DFT results

* c-Si, H interstitial defect complexed with substitutional Ag, charge 0, spin 1, about C3v symmetry, nucleus: Si with 4 Si at 2.35 to 2.36 Å, 5.8 Å from the atom with the most spin, mean of 6 alike: r2SCAN on HSE06 geometries (remark: not fully relaxed; the isotropic part lacks core polarization) Si-29 contact hyperfine constant -4.98 MHz, b(²⁹Si) (A∥ = a + 2b) -1.09 MHz
* 4H-SiC, substitutional vanadium on the Si site complexed with substitutional F on the C site, 4H polytype, charge +1, spin 3/2, on the hexagonal site of C and the quasi-cubic site of Si, about C1 symmetry, nucleus: Si with 3 C at 1.85 to 1.87 Å, 3.16 Å from the atom with the most spin: hybrid DFT (HSE06) (remark: this charge is never the stable one; a state with opposed spins is lower; the ground state is unsure; the isotropic part lacks core polarization) Si-29 contact hyperfine constant -84.7 MHz, b(²⁹Si) (A∥ = a + 2b) -19.2 MHz